Computed values

transition-state theory on optB88-vdW//r2SCAN+rVV10 (no better than guessing on published processes) run on adsorbate-free Cu(100) against model SiOCH (methylated a-SiO₂, 2.8 Si-bound CH₃ and 1.4 OH per square nanometre), initial uptake of bis(ethylcyclopentadienyl)ruthenium with no inhibitor, P_prec = 10 Pa (remark: r2SCAN+rVV10 missed its lab check on sticking probabilities; first steps on ideal surfaces, not a film's selectivity; one patch of a glass that a learned potential made; the limits are for a further step that takes 1 s or no time; the slab may have a lower form; this approach missed its lab check on selectivity; uptake on Cu(100) may be too high; uptake on SiOCH may be too high) finished: lower bound on log10(r_uptake on Cu(100) / r_uptake on SiOCH) at 150 °C = 9.6, upper limit of log10(R_Cu(100)/R_SiOCH) for uptake at 150 °C = 13.3